Al$_{2}$LiO$_{6}$Sb [R3, rhombohedral] was studied in PBEsol, harmonic, where its minimum PBEsol ω$_{opt}$ at Γ (< 0 if imaginary) equals 219 cm^-1, its ω$_{max}$(Γ) (PBEsol, no NAC) equals 735 cm^-1, its PBEsol frequency of the softest cell-doubling mode (negative values denote imaginary modes) equals 136 cm^-1, its PBEsol frequency of the most unstable phonon mode (negative, or 0 if no mode is unstable) equals 0 cm^-1, its PBEsol highest phonon frequency ω$_{max}$ equals 810 cm^-1 and its average phonon wavenumber in GGA-PBEsol equals 438 cm^-1.
Within PBEsol, harmonic, LiN$_{2}$NaTh [P$\bar{3}$m1, trigonal] is found to have a minimum PBEsol ω$_{opt}$ at Γ (< 0 if imaginary) of 51 cm^-1, an ω$_{max}$(Γ) (PBEsol, no NAC) of 601 cm^-1, a PBEsol frequency of the softest cell-doubling mode (negative values denote imaginary modes) of 29 cm^-1, a PBEsol frequency of the most unstable phonon mode (negative, or 0 if no mode is unstable) of -17 cm^-1 and a PBEsol highest phonon frequency ω$_{max}$ of 644 cm^-1.